bare C54-TiSi2(001), surface Ti atom (bonded to 8 Si, and to Cl and W of the adsorbate; level with the adsorbate-free surface's top heavy atom; one of 2 alike) beside reacted WCl5 (split into Cl4W (on Si and Ti) and Cl (on Ti)), coverage 0.64 per nm² | RPBE ΔSCF on r2SCAN+rVV10 geometries (remark: its lab check passed, but had no case like this; the thin slab distorts; the surface is metastable, as it has a lower form; other products may be lower) | ΔEB(Ti 2p3/2) relative to the substrate line: 0.63 eV
clean (100)-oriented TiN surface, surface Ti atom (bonded to 5 N, and to Si of the adsorbate; level with the adsorbate-free surface's top heavy atom) beside the adsorbed product of the step SiH2I2 → SiH2I* + I*, coverage 0.86 per nm² | PBEsol ΔSCF on r2SCAN+rVV10 geometries (remark: its lab check passed, but had no case like this; the program warned about the relaxation's electronic state; the product may have lower forms) | ΔEB(Ti 2p3/2) relative to the substrate line: 0.04 eV